Calculated properties

NiTe in No. 194 (on the lattice of PdTe) was studied in DFT (PBEsol) (remark: doubtful), where its electronic density of states near the Fermi level (within about 0.2 eV) equals 0.702 states/eV per atom and its Drude plasma frequency for light polarized in the basal plane equals 5.001 eV. AgMo3 in Pm-3m was studied in DFT (PBE), where its electronic density of states near the Fermi level (within about 0.2 eV) equals 0.602 states/eV per atom and its average band velocity magnitude at E$_{F}$ equals 6.377 10⁵ m/s. AlB2-type HfB2 in P6/mmm (-1.6% uniaxial strain along [0001]) was studied in DFT (r2SCAN), where its electronic density of states near the Fermi level (within about 0.2 eV) equals 0.100 states/eV per atom, its directionally averaged bare plasma frequency equals 4.794 eV, its Drude plasma frequency for light polarized in the basal plane equals 4.901 eV, its unscreened plasma frequency along c equals 4.572 eV, its direction-averaged resistivity scaling figure of merit (ρ$_{0λ}$) equals 22.13 10⁻¹⁶ Ω m² and its basal-plane ρλ equals 21.03 10⁻¹⁶ Ω m². Within DFT (PBE), AlTi in No. 194 is found to have an electronic density of states near the Fermi level (within about 0.2 eV) of 1.193 states/eV per atom and an average band velocity magnitude at E$_{F}$ of 2.985 10⁵ m/s. NbGe3 in I4/mmm (on the lattice of NbGa3) was studied in DFT (PBE), where its electronic density of states near the Fermi level (within about 0.2 eV) equals 0.683 states/eV per atom and its average band velocity magnitude at E$_{F}$ equals 5.170 10⁵ m/s. Within DFT (LDA), bcc Ba is found to have an electronic density of states near the Fermi level (within about 0.2 eV) of 1.279 states/eV per atom, a G$_{H}$ of 6.57 GPa, an isotropic Young's modulus in the Voigt–Reuss–Hill (VRH) scheme of 16.19 GPa, a C11 of 13.52 GPa, a C12 of 8.38 GPa and a C44 of 12.06 GPa. Measurements on Ba (Im-3m) find a shear modulus of 4.9 GPa (bcc), a Young's modulus of 12.8 GPa (A2, 298 K), a C11 of 12.6 GPa (single crystal), a C12 of 8 GPa (single crystal) and a C44 of 9.5 GPa (single crystal). CsCl-type GaRu was studied in DFT (LDA), where its electronic density of states near the Fermi level (within about 0.2 eV) equals 0.869 states/eV per atom, its average band velocity magnitude at E$_{F}$ equals 4.907 10⁵ m/s, its directionally averaged bare plasma frequency equals 7.681 eV and its direction-averaged resistivity scaling figure of merit (ρ$_{0λ}$) equals 5.609 10⁻¹⁶ Ω m². L12 AuCu3 in Pm-3m (at 8 GPa) was studied in vdW-DF2, where its electronic density of states near the Fermi level (within about 0.2 eV) equals 0.286 states/eV per atom.